Calculated properties

crystal  symmetry  method  formation energy from the elements [eV/atom]
InRhPuO6  P-31c  r²SCAN+U  -1.94
Mg6CoSn2  P-62m  r²SCAN  -0.05
Ti$_5$Sn  P$\bar{6}$2m  r²SCAN  -0.15
Sr$_2$AgHg  Amm2  r²SCAN  -0.42
SmCuTeS  Pbca  r²SCAN  -1.40
SbH3SO4F6  P-1  r²SCAN+rVV10  -1.81
CaAg2SnSe4  Imma  r²SCAN  -0.71
RaNiO$_2$  Cmcm  r²SCAN+U  -1.92
Ti$_2$CoNiIr$_2$Al$_2$  P$\bar{4}$m2  r²SCAN  -0.88
Zr4AuSnC2  P-6m2  r²SCAN  -0.82
mercury  Im$\bar{3}$m  r²SCAN  -0.01
Zr3In2Al  P4/mmm  r²SCAN  -0.45
Sc4PS4  I4/m  r²SCAN  -2.02
Ba$_8$PtAgAu$_2$  P2/m  r²SCAN  -0.50
SrCu$_2$P$_2$  I4/mmm  r²SCAN  -0.64
Y3Ga9Al2  Immm  r²SCAN  -0.47
NaLiFe(PO4)F  Pnma  r²SCAN+U  -2.50
MnFeI$_6$  C2/m  r²SCAN+U+rVV10  -0.36
Y$_8$Bi$_3$Te$_4$Se  R$\bar{3}$m  r²SCAN+rVV10  -1.46
La$_6$Mg$_5$Sn  Cmmm  r²SCAN  -0.26
Pt$_3$AgB  P$\bar{6}$m2  r²SCAN  -0.25
Ba$_3$Cu$_2$HgO$_6$  P4/mmm  r²SCAN+U  -1.88
Ca$_2$Pd$_2$Zn$_{15}$  R$\bar{3}$m  r²SCAN  -0.31
KMgFe$_2$Cl$_8$  C2/m  r²SCAN+U+rVV10  -1.50
SrAl$_2$GeO$_6$  C2/c  r²SCAN  -2.86
NaAgPuSe$_3$  Cmcm  r²SCAN+rVV10  -1.18
Th(C$_2$O$_4$)$_2$·2H$_2$O  C2/c  r²SCAN+rVV10  -1.64
zinc tetracyanonickelate  P4$_2$/mcm  r²SCAN  0.17
Tl$_3$IBr$_4$  Pmmn  r²SCAN+rVV10  -0.63
Y$_2$Co$_{15}$Ni$_2$  R$\bar{3}$m  r²SCAN  -0.08
CaW$_2$B$_6$  Immm  r²SCAN  -0.39
NbZnAl2  P4/mmm  r²SCAN  -0.34